DFT results

PBEsol ΔSCF on r²SCAN+rVV10 geometries run on bare TiN (100) substrate, O atom (bonded to H and C; donating an H bond to N) of intact adsorbed EtCOOH, surface coverage 0.86 nm⁻² (remark: its lab check passed, but had no case like this; at best metastable, as a reacted form is lower; the hole is probably overscreened in this small cell) finished: O 1s core-level binding energy relative to EF (calibrated against one experimental peak) = 533.67 eV
r²SCAN ΔSCF on r²SCAN+rVV10 geometries run on amorphous HfO2 bearing 6.7 OH groups per square nanometer, surface O atom (bonded to 3 Hf; 3.9 Å below the adsorbate-free surface's top heavy atom) beside reacted Si(nPr)Cl3 (split into C3H7Cl2Si (on O) and Cl (on Hf)), surface coverage 0.84 nm⁻² (remark: its lab check passed, but had no case like this; one small patch, and a learned potential made the glass; other products may be lower) finished: O 1s core ionization energy (relative to the vacuum level of the surface with no adsorbate, calibrated using one experimental peak) = 534.16 eV, O 1s core-level shift with respect to the substrate line = -0.18 eV, O 1s BE shift from the substrate line (initial-state part only) = -0.26 eV, O 1s final-state shift vs. the substrate line = 0.08 eV
RPBE ΔSCF on r²SCAN+rVV10 geometries run on O(2×2)/Ru(0001) surface with hcp-site O at 1/4 ML coverage, surface O atom (bonded to 3 Ru, and to Al of the adsorbate; 0.1 Å above the adsorbate-free surface's top heavy atom) beside intact adsorbed AlMe2Cl, surface coverage 0.99 nm⁻² (remark: its lab check passed, but had no case like this) finished: O 1s core-level binding energy relative to EF (calibrated against one experimental peak) = 530.69 eV
HSE06 ΔSCF on r²SCAN+rVV10 geometries run on dried a-SiO2 with strained, exposed Si atoms and 1.4 free OH groups per nm², O atom (bonded to H and C; accepting an H bond from O, donating an H bond to O) of intact adsorbed tBuCOOH, surface coverage 0.69 nm⁻² (remark: its lab check passed, but had no case like this; one small patch, and a learned potential made the glass; the surface is metastable, as it has a lower form; at best metastable, as a reacted form is lower) finished: O 1s core ionization energy (relative to the vacuum level of the surface with no adsorbate, calibrated using one experimental peak) = 539.98 eV, O 1s core-level shift with respect to the substrate line = 1.83 eV
HSE06 ΔSCF on r²SCAN+rVV10 geometries run on hydroxylated α-Al2O3(0001) surface with 15.3 bridging OH groups per nm², surface O atom (bonded to H and 2 Al, and to Al of the adsorbate; donating 2 H bonds to O; 0.2 Å above the adsorbate-free surface's top heavy atom) beside intact adsorbed AlEt3, surface coverage 0.73 nm⁻² (remark: its lab check passed, but had no case like this) finished: O 1s core ionization energy (relative to the vacuum level of the surface with no adsorbate, calibrated using one experimental peak) = 536.28 eV, O 1s core-level shift with respect to the substrate line = 2.13 eV
PBEsol ΔSCF on r²SCAN+rVV10 geometries run on clean a-InGaZnO4 slab, surface O atom (bonded to H, Ga and In; 0.1 Å below the adsorbate-free surface's top heavy atom) beside reacted HF (split into F (on In and Zn) and H (on O)), surface coverage 0.86 nm⁻² (remark: its lab check passed, but had no case like this; one small patch, and a learned potential made the glass; other products may be lower) finished: O 1s core ionization energy (relative to the vacuum level of the surface with no adsorbate, calibrated using one experimental peak) = 538.66 eV, O 1s core-level shift with respect to the substrate line = 2.58 eV
PBEsol ΔSCF on r²SCAN+rVV10 geometries run on unfunctionalized (0001) face of hexagonal La2O3, surface O atom (bonded to 2 La, and to Hf of the adsorbate; 1.1 Å above the adsorbate-free surface's top heavy atom) beside the adsorbed product of the step Hf(NMe2)4 → Hf(NMe2)3* + NMe2*, surface coverage 0.83 nm⁻² (remark: its lab check passed, but had no case like this; the product may have lower forms; a little less sure, as it converged slowly) finished: O 1s core ionization energy (relative to the vacuum level of the surface with no adsorbate, calibrated using one experimental peak) = 533.53 eV
LAK ΔSCF on r²SCAN geometries run on amorphous HfO2 layer between (001)-oriented TiN electrodes with an additional 5.2 oxygen atoms per square nanometre, O atom (bonded to 1 H at 0.97 Å, 1 Ti at 2.20 Å and 2 Hf at 2.33 to 2.35 Å; bonded to the added H; 2.1 Å into the amorphous HfO2 from the electrode's outer plane) at H on O's site (2.6 Å into the amorphous HfO2 from the electrode's outer plane) in a stack (remark: atoms' shifts narrowly missed their lab check; one small model of the interface; the stack has a lower, rebuilt form; atoms move off their sites; the oxide's binding energies are probably too high) finished: O 1s core-level binding energy referenced to EF and calibrated against one experimental peak = 532.04 eV
r²SCAN ΔSCF on r²SCAN+rVV10 geometries run on Mo(110) surface with a 1/2 ML (2×1) oxygen overlayer in threefold sites, O atom (in CHO2; bonded to C, and to Mo of the surface; accepting an H bond from O) of reacted HCOOH (split into CHO2 (on Mo) and H (on O)), surface coverage 0.89 nm⁻² (remark: other products may be lower) finished: O 1s core-level binding energy relative to EF (calibrated against one experimental peak) = 532.16 eV
HSE06 ΔSCF on r²SCAN+rVV10 geometries run on bare wurtzite ZnO(10-10) surface, surface O atom (bonded to 3 Zn, and to Hf of the adsorbate; 1.1 Å below the adsorbate-free surface's top heavy atom; one of 2 alike) beside the adsorbed product of the step Hf(NMe2)3* → Hf(NMe2)2* + NMe2* (earlier: Hf(NMe2)4 dissociates at its bond to NMe2), surface coverage 0.75 nm⁻² (remark: its lab check passed, but had no case like this; the product may have lower forms) finished: O 1s core ionization energy (relative to the vacuum level of the surface with no adsorbate, calibrated using one experimental peak) = 535.47 eV, O 1s core-level shift with respect to the substrate line = 0.10 eV
HSE06 ΔSCF on r²SCAN+rVV10 geometries run on bare, unpassivated (-111) surface of the monoclinic polymorph of ZrO2, surface O atom (bonded to 2 Zr, and to W of the adsorbate; 0.1 Å above the adsorbate-free surface's top heavy atom) beside reacted WF6 (split into F5W (on O and Zr) and F (on Zr)), surface coverage 0.75 nm⁻² (remark: its lab check passed, but had no case like this; other products may be lower) finished: O 1s core ionization energy (relative to the vacuum level of the surface with no adsorbate, calibrated using one experimental peak) = 535.67 eV, O 1s core-level shift with respect to the substrate line = 0.49 eV
PBEsol ΔSCF on r²SCAN+rVV10 geometries run on bare C54-TiSi2(001), O atom (bonded to C, and to Si and Ti of the surface) of intact adsorbed CF3COOH, coverage 0.64 per nm² (remark: its lab check passed, but had no case like this; the thin slab distorts; the surface is metastable, as it has a lower form) finished: O 1s core-level binding energy relative to EF (calibrated against one experimental peak) = 532.41 eV